DFT results

compound  space group  method  result
NaTl2RhCl6  Fm-3m, #225  r2SCAN+rVV10 shifted to the HSE06 gap  E_onset (direct absorption, α = 10/μm) 4.48 eV; optical absorption coefficient for vertical transitions at a wavelength of 589 nm 0.00 per μm; η_max of an ideal 0.5 μm thick solar cell (direct transitions only) 2.0 %
Ti2V4O9  P-3c1, #165  HSE06  calculated energy band gap 1.63 eV